Calculated properties

Calculations on a nanosheet of antimony oxysulfide with LDA yield a theoretical energy gap of 1.85 eV. Calculations on Cu2CdSnO4 [P4mm] with PBE+U (remark: doubtful) yield a maximum atom-resolved spin moment of 0.605 μ_B. With PBE+D3(BJ), we obtain for CuAlH4 [Cmmm] a D(E) averaged from about 0.2 eV below to about 0.2 eV above E_F of 0.020 states/eV per atom. With PBE, we obtain for Cd2SbCl [P3m1, #156] a lowest zone-center optical phonon frequency (negative if imaginary) of 20.00 cm⁻¹. Calculations on Cr2F5 [C2/c] (spins alternating (110) planes) with PBE yield a net magnetic moment μ of 0.00 Bohr magnetons per atom. Calculations on CoNi3Si4 [Pm] with PBEsol yield a lattice parameter along the a axis of 5.140 Å, a b of 3.240 Å, a lattice constant c of 5.625 Å, a ρ_calc of 6.157 g/cm3, an average nearest-neighbor distance of 2.256 Å and an interaxial angle β in the conventional cell of 90.15 deg. Calculations on CuNbS3 [R3c] with MACE-MPA-0+D3(BJ) (machine-learned potential) (remark: without LO-TO splitting) yield a highest Γ-point phonon frequency of 392 cm⁻¹. Calculations on beta-trigermanium tetranitride [P6_3/m, #176] with LDA yield a volume of 12.1 Å³/atom.